BaCuSn₂ (space group Cmcm) | PBEsol | density of states N(E) averaged over approximately EF ± 0.2 eV: 0.438 states/eV per atom | Hill-averaged shear modulus GH: 30.36 GPa | Young's modulus (Voigt–Reuss–Hill average): 76.60 GPa | Hill-averaged Poisson ratio: 0.262 | polycrystalline longitudinal sound velocity: 3.688 km/s | aggregate shear-wave velocity VS: 2.096 km/s
Sc5As4S (space group I4/mmm) | HSE06 | density of states N(E) averaged over approximately EF ± 0.2 eV: 0.184 states/eV per atom